DFT results

Within hybrid DFT (HSE06), the (001) surface of NdSF [P4/nmm] (13.6 Å film) is found to have a largest local magnetic moment (spin contribution) of 2.841 μ_B. Substitutional Ga on the Al site (site 6 of 6) in Al6N2P3As [Cm] (site fraction 1/18) was studied in TASK, where its calculated largest spacing between adjacent energy levels near the Fermi level equals 1.674 eV and its calculated E_gap (HOMO-LUMO) equals 1.674 eV. AlCoTa4 [P4/mcc] was studied in EAM (force field), where its elastic constant C44 equals 54.58 GPa, its ν_VRH equals 0.360, its longitudinal sound velocity vl (polycrystalline) equals 4.008 km s⁻¹, its polycrystalline shear wave velocity equals 1.872 km s⁻¹ and its θD from the mean sound velocity equals 245.3 K. Within optB88-vdW, a neutral Mg-on-Hf antisite in HfMgO3 [R-3] (70 atoms per supercell) is found to have a M_tot per cell of 2 μ_B and a largest local magnetic moment (spin contribution) of 0.361 μ_B. Substitutional Pt on the Pd site (next to 3 La and 6 Zn) in Zn4Pd4La3 [C2/m] (site fraction 1/12) was studied in r²SCAN+SOC (remark: doubtful: it includes the strain energy of another functional's geometry), where its ΔE_sub equals -0.52 eV. Substitutional As on the Te site in NbAu3Te4 [P-43m] (site fraction 1/16) was studied in PET-OMAD-S (machine-learned potential), where its ΔE_sub equals 0.37 eV. Zn2Ag2Sr3P4 [P-3m1] was studied in DFT (r2SCAN), where its density of electronic states g(E) within roughly 0.4 eV on either side of the Fermi level equals 0.060 states/eV per atom. Within DFT (r2SCAN), InNiCoSb [Pmma] is found to have a cell parameter a of 4.945 Å, a unit cell dimension b of 4.031 Å, a unit-cell edge length c of 6.906 Å, a mass per unit volume of 8.546 g/cc, a mean nearest-neighbour (NN) spacing of 2.542 Å and an average distance d_avg from In to the 6 nearest atoms of 2.624 Å. a (100)-oriented Zn4RuSc2 surface [P4/nmm] (13.4-Å-thick slab) was studied in HISS, where its calculated VBM–CBM gap equals 0.00 eV. Within DFT (PBEsol), the (110) surface of MoPt2Ag [P4/mmm] (7.9 Å film) is found to have a density of electronic states g(E) within roughly 0.2 eV on either side of the Fermi level of 0.761 states/eV per atom. Within GAM, a (100)-oriented CrNa3O4 surface [I-42m] (12.5-Å-thick slab) is found to have a work function Φ of 3.14 eV. a (100)-oriented SnAuSb2 surface [Cmmm] (8.8-Å-thick slab) was studied in WC (remark: doubtful), where its density of electronic states g(E) within roughly 0.2 eV on either side of the Fermi level equals 0.782 states/eV per atom.